Computed values

Crystal  Method  Result
ZnTe (110) (F-43m)/TlCl (110) (Pm-3m) heterojunction  r2SCAN+rVV10 with HSE06 band edges  valence band offset E_v(ZnTe) − E_v(TlCl) 1.26 eV; conduction band offset E_c(ZnTe) − E_c(TlCl) 1.03 eV
Fm-3m PbF2(110) on P2/c ScTaO4(110)  r2SCAN+rVV10 with HSE06 band edges  valence band offset E_v(PbF2) − E_v(ScTaO4) -0.205 eV; conduction band offset E_c(PbF2) − E_c(ScTaO4) -0.569 eV
SrO (100) (Fm-3m)/Ba4As2O (001) (I4/mmm) heterojunction, coincidence cell 2  r2SCAN+rVV10 with HSE06 band edges  valence band offset E_v(SrO) − E_v(Ba4As2O) -2.27 eV; conduction band offset E_c(SrO) − E_c(Ba4As2O) 1.38 eV
B6As (10-11) (R-3m)/SiC (110) (F-43m) heterojunction  r2SCAN+rVV10 with HSE06 band edges  valence band offset E_v(B6As) − E_v(SiC) -0.0864 eV; conduction band offset E_c(B6As) − E_c(SiC) 1.08 eV